crystal	symmetry	system	method	remark	result
CdI2-type SiS2	-	Br-for-S substitution (Br_S), substituted fraction x = 1/36	vdW-DF-cx	doubtful: it includes the strain energy of another functional's geometry	substitution energy 0.5 eV
LaY2ScP4	P2/m, no. 10	Si-for-P substitution (Si_P) (next to 1 La, 2 Sc and 3 Y), substituted fraction x = 1/16	HSE06	-	density of states within about 0.4 eV of the Fermi level 0.167 states/eV per atom
epsilon-VPO5	Cc	Ge substituting for P, 1 in 4	mTASK	-	net spin moment of the cell 1 μB; largest spin moment on one atom 0.347 μB
Hf2NbTe6	C2/m, no. 12	-	r2SCAN+D3(BJ)	-	density of states within about 0.2 eV of the Fermi level 0.471 states/eV per atom
Ga3AlP3As	Pmm2, no. 25	neutral missing Ga atom (v_Ga) (site 3 of 3), 32-atom host supercell	r²SCAN	doubtful: the moment doesn't fit the electron count, so bands are partly filled on this k-mesh	net spin moment of the cell 1.796 μB; largest spin moment on one atom 0.371 μB
LiHTe	Pmc21	(110) surface, 11.2 Å film	LDA	-	surface energy 0.2 J/m2
cubic perovskite SrFeO3	Pm-3m	Sb substituting for Fe, 1 in 7	PBEsol	-	density of states within about 0.4 eV of the Fermi level 0.256 states/eV per atom; spin polarisation near the Fermi level -34.73 %; net spin moment of the cell 20.36 μB; largest spin moment on one atom 2.687 μB
Sc3Pt4In	R-3m, no. 166	(10-10) surface, 5.3 Å thick film	HSE12s	-	work function 3.7 eV
In2Ga2AsSb3	P3m1, no. 156	-	SCAN+rVV10	doubtful: it includes the strain energy of another functional's geometry	formation energy -0.1 eV/atom
ordered Mg0.5Zn0.5Sc	P4mm, no. 99	(110) surface, 11.1 Å thick film	PBEsol	-	surface energy 1.1 J/m2
SrMg5Zn2	Immm, no. 71	neutral missing Mg atom (v_Mg) (9-fold site), 24-atom host supercell	PBEsol	-	density of states within about 0.4 eV of the Fermi level 0.489 states/eV per atom
AgCu2Al2	P4/mbm, no. 127	-	PBEsol	-	volume 14 Å³/atom
BiSb2GaTe6	Cm, no. 8	-	rVV10	-	theoretical band gap 0.2 eV
YTe2	P4/nmm	(100) surface, 6.6 Å film	HSE06	-	theoretical band gap 0.0 eV
HfMoSi4	P4/mmm	(101) surface, 12.0 Å film	PBEsol	-	density of states within about 0.2 eV of the Fermi level 0.482 states/eV per atom
Mg14YMn	P-6m2, no. 187	neutral Mn-on-Mg antisite defect (Mn_Mg) (next to 12 Mg), 32-atom host supercell	HSE06	-	density of states within about 0.4 eV of the Fermi level 0.419 states/eV per atom; spin polarisation near the Fermi level -7.88 %; net spin moment of the cell 14.02 μB; largest spin moment on one atom 4.664 μB
Ti4In	-	(010) thin film, thickness ≈ 8 Å, indexed as {001} in the underlying tetragonal cell, Tl substituted for the outermost In	WC	-	net magnetic moment 0.3 μB/atom
ordered MoS0.5Te1.5	P-6m2, no. 187	W-for-Mo substitution (W_Mo) (site 1 of 3), substituted fraction x = 1/12	HSE06	-	theoretical gap between filled and empty levels 0.030 eV
B6N5P	Pmm2, no. 25	neutral missing B atom (v_B) (site 2 of 4), relative to the pure elements, supercell of 48 atoms	PET-OMat-S (machine-learned potential)	-	formation energy 4.6 eV
Ti2Cr2C3N	R-3m	neutral Ti-on-Cr antisite, 32-atom cell	PBEsol+DMFT	-	largest lasting moment of a d shell in the paramagnet 0.471 μB; largest instantaneous moment of a d shell 1.963 μB
Pt5NiGeSi2	I-4m2	-	vdW-DF2	doubtful: it includes the strain energy of another functional's geometry	formation energy -0.3 eV/atom
Fr2NaFeCl6	Fm-3m, no. 225	(110) surface, 11.0 Å thick film	optPBE-vdW	-	ionization energy 6.1 eV
VNi5	Cmmm	(100) surface, 5.2 Å film	r2SCAN+rVV10	-	work function 4.9 eV
BaCa3Pd	I4mm, no. 107	-	r²SCAN	-	formation energy -0.3 eV/atom